Simulation summary

Calculations on an Al–N defect pair (Al(Hf)–N(O)) in monoclinic HfO2 (charge +2, at a 3-fold site of O, C1 symmetry, local vibrational mode: the only one) with RPBE at r2SCAN's lattice (remark: its lab check passed, but had no case like this) yield a harmonic frequency of 963 cm^-1. Calculations on the reaction CCCHO* → CHCC* + O* on Rh(211) with harmonic transition-state theory on optB88-vdW//rev-vdW-DF2 (remark: the same calculation in rev-vdW-DF2 missed its lab check on barriers) yield a log10 of the forward rate coefficient in s⁻¹ at 200 °C of 2.0, a log10 of the forward rate coefficient in s⁻¹ at 300 °C of 3.9, a log10 of the forward rate coefficient in s⁻¹ at 400 °C of 5.2 and a base-10 logarithm of the per-site reverse rate constant in s⁻¹ at 300 °C and unit coverages of 1.9. With ωB97M(2)//PBE0-D3(BJ), we obtain for the gas-phase reaction cyclo[C(CH3)CH2CH2CH2CH2CH] → cyclo[C(CH3)CCHCH2CH2CH2] + H2 (remark: not checked against measurements) a 298 K enthalpy of reaction of 297.7 kJ/mol. Calculations on the first transition structure for scission of the Si-O bond of Si(OSiH3)2Cl-OSiH3, a molecular model of SiO2, by the F⁻ ion in water (3 further explicit waters, etchant at 1 mol/L, associative path; at this point: Si-F forms) with ωB97M-V/SMD//B3LYP-D4 yield a Wiberg bond index (WBI) for the Si-O bond to the departing group of 0.75, a central Si atomic charge (IAO) of 1.78 e, an intrinsic atomic orbital (IAO) charge of the departing oxygen of -1.00 e and a WBI of the forming Si–F bond of 0.13.